Formula, Space group, System, Functional, Result
Zn2AlAsSe2, Imm2, -, r2SCAN+rVV10, calculated energy gap 2.06 eV
DyRhBi, Pnma, -, r2SCAN, ΔHf -0.81 eV/atom
CaY2C6, I4/mmm, -, PBEsol, mass density 3.86 g/cm3; N(EF) 0.21 per eV per atom
InBO2, R-3m, -, r2SCAN with independent particles and HSE06's gap, high-frequency dielectric constant ε∞ in the independent-particle approximation 6.40; polarization anisotropy of the absorption onset 2.88 eV; photovoltaic efficiency limit for an absorber thickness of 500 nm 33.0 %
CuAs, P6_3/mmc, -, r2SCAN+rVV10, average volume per atom 15.6 Å³ per atom
potassium disilicate, R32, -, r2SCAN, net magnetization 0.00 μ_B/atom
beta-cesium tin iodide, -, -, r2SCAN+rVV10 with independent particles and HSE06's gap, high-frequency dielectric constant ε∞ in the independent-particle approximation 7.15; polarization anisotropy of the absorption onset 0.32 eV; optical absorption coefficient α at 589 nm 18.82 per μm
LiBeGe, P4/nmm, -, r2SCAN, mass density 3.46 g/cm3; ΔE vs. competing phases 81 meV atom⁻¹; energy of cohesion 3.21 eV/atom; N(EF) 0.26 per eV per atom
CaZn(SCN)4, P-1, -, r2SCAN, ΔHf -0.22 eV/atom
RbNaNb2O6, P4mm, -, r2SCAN, net magnetization 0.00 μ_B/atom
PbNbS2, P63/mmc, -, PBEsol, "ρel-ph (T = 300 K, lowest-resistivity direction) 12.59 uOhm cm; ρ_max/ρ_min over crystal directions 3.38; resistivity due to phonon scattering at 77 K, calculated with Ziman's formula 2.86 uOhm cm; temperature coefficient of the phonon-limited resistivity at room temperature 0.37 % per K; electron momentum relaxation time at room temperature (Drude model) 16.1 fs; PBEsol plasma energy 4.29 eV"
Sc2Os, I4/mmm, -, r2SCAN, net magnetization 0.00 μ_B/atom
Li2PdBr6, P-31m, -, r2SCAN+rVV10, average volume per atom 25.2 Å³ per atom
Tl4Al3Ge3O12Cl, P2_1, -, r2SCAN, average volume per atom 18.3 Å³ per atom
LaCdSb2, P4/nmm, -, r2SCAN, mass density 7.26 g/cm3; ΔE vs. competing phases 75 meV atom⁻¹; energy of cohesion 3.29 eV/atom; N(EF) 0.60 per eV per atom
BaCd2Pb2, I4/mmm, -, r2SCAN+rVV10, highest Γ-point phonon frequency without LO–TO splitting 160 cm^-1; frequency of the lowest-lying optical mode 32 cm^-1; Ba vibrational wavenumber (in phase with its own images) 61 cm^-1
CsAsS2O8, P1, -, DD-RSH-CAM with spin-orbit coupling, calculated DD-RSH-CAM minimum direct gap minus fundamental gap 0.04 eV
NaHSe, P21/m, -, r2SCAN+rVV10, dn_avg/dP 24.47 10⁻³ per GPa; largest stress-optical coefficient 79.9 per TPa; maximum M2 (longitudinal acoustic mode) 24.93 10⁻¹⁵ s³/kg; largest Brillouin scattering figure of merit n⁷p²/ρv 543.1 10⁻⁹ m² s/kg
NaCu2As2, I4/mmm, -, r2SCAN+rVV10, ΔHf -0.26 eV/atom
KLiSiF6, P-31c, -, r2SCAN+rVV10, min ω_opt(Γ) 53 cm^-1; maximum zone-center phonon frequency with LO-TO splitting 845 cm^-1
Hg2TeS, I-42d, temperature: 300, a constant relaxation time in r2SCAN with spin-orbit coupling, "S (undoped, T = 300 K) -75 μV/K"
CsHg2Cl5, P31m, -, r2SCAN+rVV10, min ω_opt(Γ) -3 cm^-1; maximum zone-center phonon frequency with LO-TO splitting 303 cm^-1
CsBrF6, R-3, -, r2SCAN, Fröhlich αe 13; hole Fröhlich coupling constant α 15.56; ⟨ħω_LO⟩ 32 meV; high-frequency relative permittivity used in polaron modelling 2.37; zero-frequency permittivity ε(0) used in polaron modelling 6.4
cristobalite-type phosphorus oxynitride, I2_12_12_1, temperature: 300, "Boltzmann equation in PET-MAD, on a structure that the potential relaxed and DFT didn't", "relative coherence contribution to the lattice thermal conductivity at room temperature (BTE, machine-learned potential) 0.0 %; Γ_4ph/Γ_total of heat-carrying modes (300 K, BTE, ML potential) 9 %; phonon mean free path at 50% cumulative lattice thermal conductivity at room temperature (BTE, machine-learning potential) 52.8 nm"
YScAl2C2O2, R-3m, -, r2SCAN, static dielectric constant κ 24.5
MoPd4Pt4, I4/mmm, -, isotropic Eliashberg theory in PBEsol, isotropic Eliashberg Tc 0.0 K
K2MgSnS4, P2/m, -, r2SCAN, highest hole effective mass in any crystal direction 8.63 mₑ; splitting between the top two valence bands at the VBM 0.30 eV; smallest vertical energy difference between the electron band and the next band near the CB edge 2.57 eV; smallest separation ΔE_min to the next band for near-edge hole states 0.09 eV; magnitude of the exchange splitting of the conduction band edge 0.00 eV; splitting between the spin-up and spin-down valence band maxima 0.00 eV
LuPd2Sb, Fm-3m, -, r2SCAN, mass density 11.28 g/cm3; ΔE vs. competing phases 114 meV atom⁻¹; energy of cohesion 4.64 eV/atom; N(EF) 0.26 per eV per atom
BiSb, R-3m, -, "r2SCAN, from the optical spectrum", free-carrier plasma energy 2.07 eV
Sc2NbCrC3, Cmcm, -, r2SCAN+rVV10, mass density 5.11 g/cm3; ΔE vs. competing phases 61 meV atom⁻¹; energy of cohesion 6.58 eV/atom; N(EF) 0.34 per eV per atom
HgMo6S8, R-3, -, r2SCAN, ΔHf -0.74 eV/atom
Li2Pt2H3, Cmmm, -, r2SCAN, electrical resistivity of a square nanowire 8 nm wide at room temperature (r2SCAN) 6.1 uOhm cm